Calculated properties

Compound, Symmetry, measured, Functional, Result
Mn4AlB4, Immm, -, r²SCAN, density 5.85 g/cm³; energy above competing phases 35 meV/atom; cohesive energy 4.98 eV/atom; states at Fermi level 0.41 per eV per atom
CuCsSiTe2S, C222_1, -, r2SCAN+rVV10, density 4.59 g/cm³; cohesive energy 3.54 eV/atom
KCuU2V2O12, P21/c, -, r²SCAN, density 4.43 g/cm³; cohesive energy 5.98 eV/atom
NiFeP6, Pn-3, -, r²SCAN, density 4.32 g/cm³; energy above competing phases -30 meV/atom; cohesive energy 4.12 eV/atom; states at Fermi level 0.02 per eV per atom
Mg3SbN, Pm-3m, -, r²SCAN, density 4.23 g/cm³; energy above competing phases -37 meV/atom; cohesive energy 3.25 eV/atom
B20 AlPt, P2_13, density 12.8 g/cm³ (X-ray), r²SCAN, density 12.70 g/cm³; energy above competing phases -82 meV/atom; cohesive energy 5.75 eV/atom; states at Fermi level 0.14 per eV per atom
Pt11TcSc4, I4/mmm, -, r²SCAN, density 15.94 g/cm³; energy above competing phases 61 meV/atom; cohesive energy 6.32 eV/atom; states at Fermi level 0.48 per eV per atom
SnZr7O16, P1, -, r²SCAN, density 5.93 g/cm³; energy above competing phases 22 meV/atom; cohesive energy 7.18 eV/atom
In5As3P2, Cmc21, -, r²SCAN, density 5.23 g/cm³; energy above competing phases 9 meV/atom; cohesive energy 3.11 eV/atom
chalcopyrite silver aluminum selenide, -, "density 5.07 g/cm³ (chalcopyrite, X-ray)", r²SCAN, density 4.94 g/cm³; energy above competing phases -49 meV/atom; cohesive energy 3.62 eV/atom
Al2Rb3AsSe3, Pnma, -, r2SCAN+rVV10, density 3.70 g/cm³; energy above competing phases 34 meV/atom; cohesive energy 3.53 eV/atom
YCu6O8Cl, Fm-3m, -, r²SCAN, density 5.45 g/cm³; energy above competing phases -27 meV/atom; cohesive energy 4.50 eV/atom; states at Fermi level 0.11 per eV per atom